Formula & Space group & Case & Method & Remark & Defect formation enthalpy ΔH_f [eV] \\
\hline
MgIrAgIn & #216 & neutral Ag on the Ir site, 32-atom cell, μ_i = μ_i(pure element) & PET-OMat-S (machine-learned potential) & - & 0.22 \\
Zn3SSe2 & #8 & neutral S on the Se site (site 3 of 4), 36-atom cell, μ_i = μ_i(pure element) & PET-MAD-S 1.6 (machine-learned potential) & - & -0.26 \\
LiZrMn2Se6 & P-3m1 & neutral Se vacancy (next to 3 Mn), 30-atom cell, from the pure elements & r2SCAN+rVV10 & - & 1.14 \\
YBiO2F2 & #115 & neutral vacancy on the F sublattice, 24-atom cell, μ_i = μ_i(pure element) & HSE06 & - & 5.22 \\
Sc4In2O & #139 & neutral Sc on the In site, 35-atom cell, μ_i = μ_i(pure element) & MS-PBEl & doubtful: it includes the strain energy of another functional's geometry & 2.92 \\
CaCuO2 & Cmcm & neutral Ca vacancy, 32-atom cell, from the pure elements & r²SCAN & - & 6.09 \\
YCu7O12 & #204 & neutral interstitial O, 40-atom cell, μ_i = μ_i(pure element) & LDA & doubtful: it includes the strain energy of another functional's geometry & 1.73 \\
FrHO & #36 & neutral interstitial Fr, 36-atom cell, μ_i = μ_i(pure element) & HSE06 & doubtful: it includes the strain energy of another functional's geometry & 5.99 \\
Ba2ScSnO6 & #225 & neutral interstitial Sn, 30-atom cell, μ_i = μ_i(pure element) & r2SCAN+SOC & doubtful: it includes the strain energy of another functional's geometry & 0.94 \\
W2MoGe3Si3 & #8 & neutral vacancy on the Si sublattice (next to 3 Ge, 2 Mo, 2 Si and 3 W), 27-atom cell, μ_i = μ_i(pure element) & r²SCAN & - & 2.25 \\
WPt & #38 & neutral Pt on the W site (next to 8 Pt and 4 W), 36-atom supercell, Pt-rich conditions & PBEsol & - & 0.18 \\
KNaZn3O4 & Cm & neutral Zn vacancy (site 3 of 3), 27-atom cell, from the pure elements & r²SCAN & - & 5.23 \\
W3MoS6Te2 & #187 & neutral Mo on the W site (next to 6 Te), 36-atom cell, μ_i = μ_i(pure element) & PET-OMat-S (machine-learned potential) & doubtful: it includes the strain energy of another functional's geometry & -0.63 \\
rock-salt ScN & Fm-3m & neutral N interstitial, 32-atom cell, Sc-rich & r²SCAN & doubtful: a missing or small moment may come from starting with too little spin, or none & 8.69 \\
Sn7Ge6Si3 & Pm & neutral Ge-on-Si antisite (site 1 of 3), 32-atom cell, from the pure elements & PET-MAD-S 1.6 (machine-learned potential) & - & -0.10 \\
BeZnSe2 & #115 & neutral vacancy on the Zn sublattice, 32-atom cell, μ_i = μ_i(pure element) & r²SCAN & - & 3.57 \\
Hf2ZrTi2S10 & #164 & neutral vacancy on the S sublattice (site 3 of 5), 45-atom cell, μ_i = μ_i(pure element) & SevenNet-l3i5+D3(BJ) (machine-learned potential) & - & 3.49 \\
ZrTaSi & #129 & neutral vacancy on the Zr sublattice, 24-atom cell, μ_i = μ_i(pure element) & rev-vdW-DF2 & doubtful: it includes the strain energy of another functional's geometry & 4.89 \\
La2RhPtZn4 & #38 & neutral vacancy on the La sublattice (17-fold site), 32-atom cell, μ_i = μ_i(pure element) & HSE06 & doubtful: it includes the strain energy of another functional's geometry & 3.58 \\
Cs2TeCl4I2 & #87 & neutral vacancy on the Te sublattice, 36-atom cell, μ_i = μ_i(pure element) & r²SCAN & - & 3.75 \\
InGaAlP3 & Pm & neutral In vacancy (site 1 of 2), 24-atom cell, from the pure elements & PBEsol & - & 3.88 \\
Na2AuSn3 & #194 & neutral Au on the Na site (6-fold site), 24-atom cell, μ_i = μ_i(pure element) & mBEEF & doubtful: it includes the strain energy of another functional's geometry & 1.37 \\
CaLa2Te3 & P-3m1 & neutral La interstitial, 24-atom cell, from the pure elements & WC & doubtful: it includes the strain energy of another functional's geometry & 2.75 \\
Ti8N4O & #115 & neutral vacancy on the N sublattice (site 1 of 3), 26-atom cell, μ_i = μ_i(pure element) & r²SCAN & - & 3.82 \\
ScFe2CP & #63 & neutral Fe on the P site, 30-atom cell, μ_i = μ_i(pure element) & PET-OMat-S (machine-learned potential) & - & 3.24 \\
Ti3VMn4 & P4/mmm & neutral V-on-Mn antisite (8-fold site), 32-atom cell, from the pure elements & LDA & doubtful: it includes the strain energy of another functional's geometry & 0.96 \\
Ca2RhIr3Sn4 & P-4m2 & neutral Ir vacancy (4-fold site), 30-atom cell, from the pure elements & r²SCAN & - & 0.72 \\
Y5SnTe4 & #87 & neutral interstitial Sn, 30-atom cell, μ_i = μ_i(pure element) & HSE06 & doubtful: it includes the strain energy of another functional's geometry & 3.15 \\
La6SiP2S3 & #12 & neutral vacancy on the S sublattice (site 2 of 2), 36-atom cell, μ_i = μ_i(pure element) & r²SCAN & - & 5.37 \\
ZrPdIn5 & #123 & neutral vacancy on the Pd sublattice, 28-atom cell, μ_i = μ_i(pure element) & AM05 & doubtful: it includes the strain energy of another functional's geometry & 1.41 \\
TiSn3S5Se3 & P1 & neutral S vacancy (site 5 of 5), 24-atom cell, from the pure elements & r2SCAN+D3(BJ) & - & 1.52 \\
Sc4Al3N7 & #8 & neutral vacancy on the Al sublattice (site 3 of 3), 42-atom cell, μ_i = μ_i(pure element) & LDA & doubtful: it includes the strain energy of another functional's geometry & 7.61 \\